DFT results

Crystal	Symmetry	Case	Method	Remark	Result
diamond cubic Si	#227	substitutional vanadium atom, most favourable atomic arrangement for each defect charge	DFT (r2SCAN)	-	charge-state -1 relaxation volume, Fermi level pinned to the valence band edge 5.7 Å3; relaxation volume of the defect with charge -1, electron chemical potential at the CBM 8.5 Å3; dΔE_f/dε for (001) in-plane biaxial strain (positive in tension), q = -1, ε$_{F}$ = 0 at the VBM -44 meV/%; first derivative of the defect formation energy with respect to tensile strain, [110] uniaxial stress, q = -1, Fermi level pinned at the top of the valence band -20 meV/%
baddeleyite-type HfO$_{2}$	-	Au at an interstitial site, most favourable atomic arrangement for each defect charge	DD-r²SCAN	not checked against measurements	charge-state +3 relaxation volume, Fermi level pinned to the valence band edge 13.2 Å3; relaxation volume of the defect with charge +3, electron chemical potential at the CBM 17.0 Å3; dΔE_f/dε for (001) in-plane biaxial strain (positive in tension), q = +3, ε$_{F}$ = 0 at the VBM -262 meV/%; first derivative of the defect formation energy with respect to tensile strain, [100] uniaxial stress, q = +3, Fermi level pinned at the top of the valence band -62 meV/%